Computed values

We ran r2SCAN on the (11-20) surface of LiBiO3 [R-3c] (8.2 Å film) (remark: doubtful: it includes the strain energy of another functional's geometry) and found that its surface energy σ is 1.26 J m⁻².

We ran PBEsol on the (100) face of Cu₃InO₂ [P2, #3] (film thickness 9.1 Å) (remark: doubtful: it includes the strain energy of another functional's geometry) and found that its surface energy σ is 0.57 J m⁻².

We ran MACE-MPA-0+D3(BJ) (machine-learned potential) on the (0001) surface of beta-Sn3N4 [P63/m] (8.6 Å film) and found that its surface energy σ is 1.52 J m⁻².

When the (010) face of Al₂PtTa [Pmc2₁, #26] (film thickness 5.7 Å) is calculated with PBEsol, the surface energy σ is 2.44 J m⁻².